Computed values

LDA run on O4Sn3Zn (R3m) (remark: without LO-TO splitting) finished: highest zone-center phonon frequency = 535 cm-1
PBE+U run on K2NbVO6 (P4/mmm) finished: net magnetic moment = 0.00 μB/atom
PBE run on Fe2Nb2Sn5V2 (Ibam) finished: net magnetic moment = 0.66 μB/atom
PBEsol run on ZnOsAs2 (R3m) finished: density = 7.922 g/cm³, mean distance to the nearest neighbour = 2.369 Å, lattice constant a = 3.931 Å, lattice constant c = 19.05 Å, mean distance from the Os site to its 4 nearest neighbours = 2.364 Å